DFT results

With MS-PBEl, we obtain for Sc2SnN (R-3m) a formation energy of -1.26 eV atom⁻¹.